First-principles data

amorphous InGaZnO4 with a low mass density of 5.53 g cm⁻³, O atom (bonded to 2 Ga and 1 Zn; 3.20 Å from the defect) at an O vacancy with one H 2.5 Å away (charge -1; as H on metal; the missing O was bonded to 4 In; the metals nearest to the vacant site are In at 1.9 Å, In at 2.0 Å, In at 2.5 Å, In at 2.7 Å and Ga at 3.6 Å)
functional: r²SCAN
remark: such values missed their lab check; a learned potential made the glass; metals trap two of the electrons, and in HSE06 such forms are almost never as stable as charge +1; includes a lasting rearrangement of the glass
¹⁷O quadrupolar coupling constant C_Q: 4.79 MHz
EFG asymmetry parameter η: 0.55

the reaction Ni(CH2CHCH2)2* → Ni(CH2CHCH2)(CH2CHCH)* + H* on Ni-terminated δ-Ni2Si(100) (axes b < a < c) precovered with 4.8 I per nm², 1.05 nm² cell
functional: optB88-vdW//rev-vdW-DF2
remark: the same calculation in rev-vdW-DF2 missed its lab check on clean surfaces' barriers
transition-state energy relative to the gas-phase reactant: -0.12 eV

Ge(OH)3-GeH3 germanium cluster model with its Ge-Ge bond oxidized by peroxyacetic acid and HF in aqueous solution, 3 additional explicit water molecules, 1 M preassociated etchant, stepwise oxidation
functional: PBE0-D3(BJ)/SMD//B3LYP-D4
remark: this method missed its lab check; the change with temperature is unreliable; ωB97M-V's barriers for Ge and SiGe are far above those from measured etch rates
common logarithm of the transition-state theory (TST) rate per bond per second with 1 molar pre-associated etchant at 80 °C: -1.8

the reaction Zr(MeCp)(CH3)* → Zr(CH3)* + (MeCp)* on Si-terminated ZrSi2(021) (axes c < a < b)
functional: RPBE//rev-vdW-DF2
remark: no saddle was found on the path
barrier along the proposed path, relative to the adsorbed reactant: 1.66 eV

cubic yttrium(III) oxide, substitutional Si on the Y site, Y site surrounded by 6 O atoms averaging 2.28 Å away, m_tot(q = 0) = 1 μB, m_tot(q = -1) = 0 μB, q = -1 not in its ground-state configuration
functional: DD-r2SCAN
remark: one charge is never the lowest (negative U); a lower electronic state was found; such barriers missed their lab check, and real ones can be far lower
classical electron-capture energy barrier from the crossing of the configuration-coordinate curves, initial charge 0: 0.07 eV
Marcus activation energy for electron capture by the defect in charge state 0: 0.07 eV

reaction [CH3][N]1[SiH]2[N]([CH3])[C]12[CH3]* → [CH3][N]1[Si]2[N]([CH3])[C]12[CH3]* + H* on Ni/Si-terminated NiSi(010) (axes b < a < c)
functional: rev-vdW-DF2
remark: this method missed its lab check; it probably has a faster way to split
transition-state energy relative to the gas-phase reactant: -2.66 eV

a-Ga-Zn-O (cation ratio Ga:Zn = 2:1), O atom (bonded to 3 Ga; 3.11 Å from the defect) at interstitial H (charge -1; as a hydroxyl; nearest metals Zn at 2.3 Å, Ga at 2.4 Å, Ga at 2.5 Å, Zn at 2.6 Å and Ga at 3.3 Å)
functional: r²SCAN
remark: such values missed their lab check; a learned potential made the glass; it may ionize in a larger cell; metals trap two of the electrons
¹⁷O quadrupolar coupling constant C_Q: 5.49 MHz
EFG asymmetry parameter η: 0.62

gallium(III) phosphide (GaP), substitutional Ge on the P site, charge 0, spin 1/2, about C1 symmetry, nucleus: P with 4 Ga at 2.36 to 2.38 Å, 3.89 Å from the atom with the most spin
functional: PBEsol on HSE06 geometries
remark: sensitive to the k-mesh; the isotropic part lacks core polarization; in a test radical the isotropic part was over 25% off the all-electron value
isotropic ³¹P hyperfine coupling constant: 20.8 MHz
³¹P anisotropic hyperfine coupling constant b (A∥ = a + 2b): 18.0 MHz

gaseous Mo(CO)4(PH3), name: tetracarbonyl(phosphine)molybdenum
functional: binary-encounter-Bethe (BEB) theory on G0W0 levels//ωB97X-D3(BJ)
remark: not checked against measurements
electron-impact TICS at 50 eV: 22.0 Å²
electron-impact TICS at 70 eV: 23.6 Å²
electron-impact TICS at 100 eV: 23.3 Å²
electron-impact TICS at 200 eV: 19.0 Å²
electron-impact TICS at 500 eV: 11.4 Å²
electron-impact TICS at 1000 eV: 6.98 Å²

initially bare Al(110), then modified (added F: 6.7 per nm²), recoil ejection of AlF from the surface, kick along the outward normal to the group AlF as a whole, which has 4 Al-F bonds to the surface and whose Al lies 1.64 Å below the highest atom, 0.90 nm² cell at 0 K, one trajectory after a recoil of 8.25 eV
functional: r2SCAN molecular dynamics
maximum pull-back force F_max(AlF): 6.72 eV/Å
AlF displacement along the outward normal at peak force: 0.84 angstrom
off-normal angle of the AlF trajectory as it gets clear of the surface: 2 degrees
in-plane COM kinetic energy of the outgoing AlF as it escapes the surface: 0.00 eV
KE_rot + KE_vib of AlF as it clears the surface: 0.16 eV
slab kinetic energy as AlF clears the surface: 1.88 eV

bare Ru(0001), band of the Si-C stretch of CH3 bonded to Si (mixed with the rock of CH3 bonded to Si; the higher in wavenumber of 2 such; one mode per cell) at the reacting site after the step SiMe3* → SiMe2* + Me* (earlier: SiMe3(NMe2) dissociates at its bond to NMe2), 1.0 nm² cell
functional: rev-vdW-DF2
remark: such values missed their lab check in r2SCAN+rVV10; the product may have lower forms
harmonic frequency: 642 cm-1

amorphous In-Ga-Zn oxide (In:Ga:Zn = 1:3:6), 21 Ga atoms, defect-free, quenched sample 6
functional: r²SCAN
remark: not checked against measurements; a learned potential made the glass
standard deviation of per-atom Ga 1s binding-energy shifts in the initial-state approximation: 0.31 eV
lowest Ga 1s core-electron binding energy (CEBE) shift from the site average in the initial-state picture: -0.60 eV
initial-state EB,max − ⟨EB⟩ for the Ga 1s level of these atoms: 0.51 eV